{"compound": "Al2AsGa2N3", "space_group": "No. 35", "method": "r2SCAN meta-GGA", "atomic volume [Å^3/atom]": 13.4}
{"compound": "AuCu2Mg", "space_group": "No. 119", "method": "r2SCAN meta-GGA", "atomic volume [Å^3/atom]": 14.4}
{"compound": "AgCuLuZn3", "space_group": "No. 38", "method": "r2SCAN+D4", "atomic volume [Å^3/atom]": 16.2}
{"compound": "S5Sn3Te", "space_group": "No. 156", "method": "r2SCAN+rVV10", "atomic volume [Å^3/atom]": 24.5}
{"compound": "Hf2PSiTe2", "space_group": "No. 115", "method": "rev-vdW-DF2", "atomic volume [Å^3/atom]": 22.5}
{"compound": "ordered In2Sb0.5P0.5Bi", "space_group": "No. 82", "system": "+1% biaxial strain parallel to (001)", "method": "MACE-MPA-0 (machine-learned potential)", "atomic volume [Å^3/atom]": 35.2}
{"compound": "Sn2PtSe6", "space_group": "P-31m", "system": "+1.5% biaxial strain in the (0001) plane", "method": "r2SCAN+rVV10", "atomic volume [Å^3/atom]": 25.5}
{"compound": "La4Sc", "space_group": "No. 166", "system": "P = 2 GPa", "method": "optB88-vdW", "atomic volume [Å^3/atom]": 33.3}